At the HSE06 hybrid DFT level, HgMg2SSeTe (No. 6) (remark: doubtful: it includes the strain energy of another functional's geometry) shows an E_mix (ref. HgMg2S2Se and HgMg2Te2Se, both P3m1) of 13.59 meV atom⁻¹.